When the reaction N2H4 → NHNH2* + H* (dissociative adsorption) on clean α-quartz SiO2(0001) terminated with Si–O–Si bridges (in-plane supercell area of 1.44 nm²) is calculated with HSE06-D3(BJ)//r²SCAN+rVV10 with a ωB97M-V cluster correction (remark: r2SCAN+rVV10 missed its lab check on barriers; another bond may react more easily; may be largely strain; the saddle covers only part of the step; the saddle may be that of another motion), the ΔE‡ relative to the adsorbed reactants is 2.55 eV and the energy of the activated complex with the isolated reactants taken as zero is 2.19 eV.

We ran r²SCAN+rVV10 on the reaction N-H* + Sn(NMe2)4 → N-Sn(NMe2)3* + HNMe2 (first ligand exchange) on NH2/H-terminated Si(100)-(2×1) (one of each per dimer, all NH2 on the same side of the dimer row) (in-plane supercell area of 1.18 nm²) (remark: this method missed its lab check on barriers) and found that its ΔE‡ relative to the adsorbed reactants is 0.48 eV, its energy of the activated complex with the isolated reactants taken as zero is -0.40 eV, its reverse barrier height measured from the adsorbed product state is 0.48 eV and its effective activation barrier E_eff (maximum height of any state above any preceding state, desorption included) is 0.48 eV.

When the etch step (*Ge)2GeI2 + I2(g) → (*Ge)GeI3 + *GeI (I2 breaking the Ge-Ge back bond; once the site has reacted with 1 HI) on Ge(111), with one H on each top Ge atom (1.25 nm² cell) is calculated with RPBE//r²SCAN+rVV10 (remark: r2SCAN+rVV10 missed its lab check on barriers; a lower path may exist; other bonds change too), the reaction barrier with respect to the adsorbed reactant is 1.37 eV, the relative energy of the transition state, with the separated reactants as zero is 1.37 eV and the effective barrier, defined as the largest rise from any state to a later state is 1.37 eV.

When the etch step (*N)2SiF2 + HF(g) + NH3(g) → (*N)SiF3 + *NH + NH3(g) (HF breaking the Si-N back bond, with NH3 as the proton's relay; once the site has reacted with 1 HF) on (10-10) surface of β-Si3N4 with 4.5 NH2 nm⁻² and 4.5 NH nm⁻² (surface area of 1.32 nm² per cell) is calculated with HSE06-D3(BJ)//r²SCAN+rVV10 (remark: r2SCAN+rVV10 missed its lab check on barriers; a higher saddle may lie on the way; a lower path may exist; the saddle covers only part of the step), the reaction barrier with respect to the adsorbed reactant is 1.29 eV.

We ran HSE06-D3(BJ)//r²SCAN+rVV10 on the reaction O-H* + SnI4 → O-SnI3* + HI (first ligand exchange) on hydroxylated bixbyite In2O3(111) (3.4 bridging OH nm⁻²) (A = 1.78 nm² per surface cell) (remark: r2SCAN+rVV10 missed its lab check on barriers; a lower path may exist; the saddle may be that of another motion) and found that its activation energy with respect to the adsorbed reactant is 1.67 eV, its ΔE‡ measured from the infinitely separated reactants is -0.44 eV, its barrier for the back reaction out of an intermediate is 0.50 eV and its ΔE‡_overall, largest rise from any state to a subsequent one, desorption step included is 2.04 eV.

When the etch step *ZrBr + HBr(g) → *ZrBr-Br + H (on 1 O), where Br is shared with Zr (HBr splitting its H-Br bond; once the site has reacted with 1 HBr) on pristine monoclinic ZrO2(-111) (surface area of 1.33 nm² per cell) is calculated with HSE06-D3(BJ)//r²SCAN+rVV10 (remark: not checked against measurements; a barrierless path may exist; a higher saddle may lie on the way; the saddle covers only a later part of the step), the ETS − E_intermediate is 0.35 eV and the relative energy of the transition state, with the separated reactants as zero is -0.52 eV.

When the etch step (*NH)2(*O)Si(OH) + HF(g) + NH3(g) → (*NH)2SiF(OH) + *OH + NH3(g) (HF breaking the Si-O back bond, with NH3 as the proton's relay) on amorphous Si2N2O with 1.7 NH2, 3.4 OH and 3.4 NH per nm² (at the Si that starts bonded to O at 1.62, O at 1.66, N at 1.70 and N at 1.73 Å, whose 1.66 Å bond breaks, 1.18 nm² cell) is calculated with rev-vdW-DF2//r²SCAN+rVV10 (remark: r2SCAN+rVV10 missed its lab check on barriers; a higher saddle may lie on the way; a proton is already shared or passed in the adsorbed state; its edge-sharing tetrahedra may be unusually reactive; one patch of a glass that a learned potential made; one site of one small amorphous model; the surface is metastable, as it has a lower form), the reaction barrier measured from the adsorbed initial state is 1.41 eV.